Compound  Space group  Method  Calculated band gap [eV]
Li2PbBr4  C2/m  AM05  3.01